Computed values

ωB97M-V//r²SCAN+rVV10 gives the reaction [C2H2N3]* + HfCp(NMe2)3 → NMe2* + [C2H2N3]Hf(C5H5)(NMe2)2* (HfCp(NMe2)3 = (cyclopentadienyl)tris(dimethylamido)hafnium) at a full inhibitor layer of 1,2,4-triazole (bound by triazole + OH* → C2H2N3* + H2O; 4.2 per nm²), less one molecule per cell, on a-HfO$_{2}$ with an OH site density of 6.7 sites/nm² (1.19 nm² supercell) (remark: not checked against measurements; an unconfirmed saddle; one patch of a glass that a learned potential made) an E$_{TS}$ relative to the separated reactants of 0.29 eV and an energy barrier with respect to the adsorbed state of 1.38 eV.
rev-vdW-DF2//r²SCAN+rVV10 gives the reaction AlMe2(OiPr) → AlC4H10O* + CH3* (AlMe2(OiPr) = isopropoxodimethylaluminium) at a full inhibitor layer of butanethiol (bound by BuSH → C4H9S* + ½ H2; 6.1 per nm²) on W(110) (clean surface) (1.48 nm² supercell) (remark: not checked against measurements; the inhibitors move aside, over an unknown barrier; the top may be a constrained point on the way into the layer) an E$_{TS}$ relative to the separated reactants of 3.34 eV and a shift of the transition-state energy by the inhibitor, inhibited less uninhibited surface, each at its best site of 5.90 eV.